diamond cubic Si (Fd-3m), Au on Si's site next to interstitial H, charge 0, spin 1, about Cs symmetry, nucleus: Si with 4 Si at 2.35 to 2.36 Å, 3.77 Å from the atom with the most spin, mean of 2 alike
functional: r2SCAN on HSE06 geometries
remark: the ground state is unsure
net spin on the atom (in its Voronoi cell): 0.038 electrons

baddeleyite-type hafnia, Si–N defect pair (Si(Hf)–N(i)), charge 0, spin 1/2, about C1 symmetry, nucleus: Si with 4 O at 1.68 to 1.85 Å and 1 N at 1.87 Å, part of the defect, 1.87 Å from the atom with the most spin
functional: hybrid DFT (HSE06)
remark: this charge is never the stable one
net spin on the atom (in its Voronoi cell): -0.003 electrons
net s spin on the atom (in its PAW sphere): -0.004 electrons
net p spin on the atom (in its PAW sphere): -0.006 electrons
net d spin on the atom (in its PAW sphere): 0.002 electrons

zinc-blende Si0.5Ge0.5 (F-43m), B at an interstitial site, an ordered alloy, charge 0, spin 1/2, about Cs symmetry, nucleus: Ge with 1 B at 1.98 Å and 2 Si at 2.32 Å, with the most spin
functional: PBEsol on HSE06 geometries
remark: this charge is never the stable one
net spin on the atom (in its Voronoi cell): 0.325 electrons

ordered Hf0.5Zr0.5O2 (Pc), O–O defect pair (O(i)–O(i)), polar orthorhombic phase, Hf and Zr in alternate (001) planes, charge +1, spin 1/2, about C1 symmetry, nucleus: Hf with 8 O at 2.05 to 2.36 Å, 2.19 Å from the atom with the most spin
functional: DD-PBE0 on HSE06 geometries
remark: this charge is never the stable one
net spin on the atom (in its Voronoi cell): -0.008 electrons

4H-silicon carbide, B–O defect pair (B(Si)–O(i)), 4H polytype, charge 0, spin 1/2, on the hexagonal site of Si, about C1 symmetry, nucleus: Si with 4 C at 1.82 to 1.89 Å, 1.82 Å from the atom with the most spin, mean of 2 alike
functional: PBEsol on HSE06 geometries
net spin on the atom (in its Voronoi cell): 0.018 electrons

β-silicon nitride, Ta at an interstitial site, charge +2, spin 3/2, about S6 symmetry, nucleus: Si with 4 N at 1.70 to 1.78 Å, 2.85 Å from the atom with the most spin, mean of 6 alike
functional: PBEsol on HSE06 geometries
net spin on the atom (in its Voronoi cell): 0.031 electrons

alpha-quartz SiO2 (P3221), Zn on Si's site, charge -1, spin 1/2, about C2 symmetry, nucleus: Si with 4 O at 1.60 to 1.61 Å, 4.1 Å from the atom with the most spin, mean of 2 alike
functional: DD-PBE0 on HSE06 geometries
net spin on the atom (in its Voronoi cell): 0.000 electrons

IGZO (InGaZnO4) (P2/m), Fe substituting for Ga, Ga and Zn ordered in rows, charge +1, spin 2, about Cs symmetry, nucleus: Ga with 5 O at 1.87 to 2.15 Å, 3.32 Å from the atom with the most spin, mean of 2 alike
functional: PBEsol on HSE06 geometries
net spin on the atom (in its Voronoi cell): 0.008 electrons

cubic yttria (Ia-3), O interstitial, charge -1, spin 1/2, about C1 symmetry, nucleus: Y with 7 O at 2.26 to 2.38 Å, 2.26 Å from the atom with the most spin, mean of 2 alike
functional: hybrid DFT (HSE06)
remark: this charge is never the stable one
net spin on the atom (in its Voronoi cell): -0.007 electrons
net s spin on the atom (in its PAW sphere): -0.002 electrons
net p spin on the atom (in its PAW sphere): -0.003 electrons
net d spin on the atom (in its PAW sphere): -0.009 electrons
net f spin on the atom (in its PAW sphere): 0.001 electrons

HfSiO4 (I41/amd), vacancy of Hf, charge -1, spin 1/2, about C1 symmetry, nucleus: Hf with 8 O at 2.09 to 2.28 Å, 4.23 Å from the atom with the most spin
functional: hybrid DFT (HSE06)
remark: this charge is never the stable one
net spin on the atom (in its Voronoi cell): 0.000 electrons

rutile TiO2 (P42/mnm), W on Ti's site, charge +1, spin 1/2, about D2h symmetry, nucleus: W with 6 O at 1.91 to 1.98 Å, part of the defect and with the most spin
functional: r2SCAN on HSE06 geometries
net spin on the atom (in its Voronoi cell): 0.531 electrons

rutile tin dioxide, N substituting for O, charge +3, spin 1, about C1 symmetry, nucleus: Sn with 5 O at 1.97 to 2.07 Å, 2.56 Å from the atom with the most spin
functional: PBEsol on HSE06 geometries
remark: this charge is never the stable one
net spin on the atom (in its Voronoi cell): 0.014 electrons

germanium-I, vacancy–O defect pair (V(Ge)–O(i)), at the measured lattice, charge -1, spin 1/2, about Cs symmetry, nucleus: Ge with 4 Ge at 2.45 to 2.48 Å, 6.5 Å from the atom with the most spin
functional: r2SCAN on HSE06 geometries
remark: probably depends on the cell's size; sensitive to the k-mesh
net spin on the atom (in its Voronoi cell): 0.015 electrons

zinc-blende gallium arsenide (F-43m), arsenic–gallium divacancy (V(As)–V(Ga)), charge +1, spin 1/2, about Cs symmetry, nucleus: Ga with 4 As at 2.44 to 2.50 Å, 5.91 Å from the atom with the most spin, mean of 2 alike
functional: DD-PBE0 on HSE06 geometries
remark: sensitive to the k-mesh
net spin on the atom (in its Voronoi cell): 0.021 electrons

zinc-blende GaP (F-43m), interstitial Ga, charge +2, spin 1/2, about Td symmetry, nucleus: P with 4 Ga at 2.35 to 2.36 Å, 9.74 Å from the atom with the most spin, mean of 12 alike
functional: r2SCAN on HSE06 geometries
net spin on the atom (in its Voronoi cell): 0.004 electrons